Within r²SCAN, chromium hopping between interstitial positions in Ti2AlC in P63/mmc, hexagonal is found to have a magnetic moment of Cr in the lowest-energy state of 3.15 μB, a relaxation volume in the lowest-energy state of 11.3 Å³, a nearest chromium-aluminum separation in the lowest-energy state of 2.38 Å and a nearest chromium-titanium separation in the lowest-energy state of 2.61 Å.
Chromium hopping between interstitial positions in Hf in P63/mmc, hexagonal was studied in PBEsol on r2SCAN geometries, where its magnetic moment of Cr in the lowest-energy state equals 0 μB.
Chromium diffusing by the vacancy mechanism in TiSi2 in Cmcm, orthorhombic (on the Ti site, paired with a V_Ti, axes a < c < b) was studied in RPBE on r2SCAN geometries, where its magnetic moment of Cr in the lowest-energy state equals 1.22 μB.
Within PBEsol on r2SCAN geometries, chromium hopping between interstitial positions in NiSi in Pnma, orthorhombic (short axis b, intermediate axis a, long axis c) is found to have a magnetic moment of Cr in the lowest-energy state of 0.38 μB.
Within PBEsol on r2SCAN geometries, the Cr(i) defect in Zr in P63/mmc, hexagonal is found to have a magnetic moment on the Cr atom of 0 μB.
Within PBEsol on r2SCAN geometries, chromium diffusing by the vacancy mechanism in TiB2 in P6/mmm, hexagonal (replacing titanium, with a titanium-site vacancy as its partner) is found to have a transition-state chromium magnetic moment of 0 μB.